{"compound": "gaseous Nb(NtBu)Br3", "system": "name: tribromo(tert-butylimido)niobium", "method": "ωB97X-D3(BJ)", "zero-point energy [eV]": 3.549}
{"compound": "a-TiO2 slab with 4.1 surface OH per nm²", "system": "reaction O-[C5H13O2Si]* + HfCl4 → O-HfCl3* + [C5H13O2Si]Cl* at a full inhibitor layer of trimethoxy(propyl)silane (bound by Si(nPr)(OMe)3 + H* → SiC5H13O2* + CH4O; 2.0 per nm²), 1.46 nm² supercell, gas pressure 10 Pa", "method": "transition-state theory on ωB97M-V//r2SCAN+rVV10", "remark": "not checked against measurements; from a constrained structure, not a true saddle; one patch of a glass that a learned potential made; the top may be a constrained point on the way into the layer; with estimated vibrations", "log10 of the rate constant of the reaction from the adsorbed state in s⁻¹ (250 °C)": 3.0}